Task: estimate the HSE result for Zr substituting for Ta (site 1 of 2) in TaRh (Pmma) (1 in 12).
Answer: substitution energy -0.25 eV

Q: What does HSE give for Mg substituting for Sc in Sc2Ni3Zn (P63/mmc, hexagonal) (sublattice concentration 1/12) (remark: doubtful: it includes the strain energy of another functional's geometry)?
A: The substitution energy is 0.36 eV.

Q: What does PET-OMAD-S+D3(BJ) (machine-learned potential) give for Nb substituting for Hf in HfPtSi (Pnma, orthorhombic) (sublattice concentration 1/8)?
A: The substitution energy is 0.89 eV.

Q: What does HSE give for Cu substituting for Cr in BaCrS2 (P4/nmm, tetragonal) (sublattice concentration 1/8) (remark: doubtful: it includes the strain energy of another functional's geometry)?
A: The substitution energy is 1.57 eV.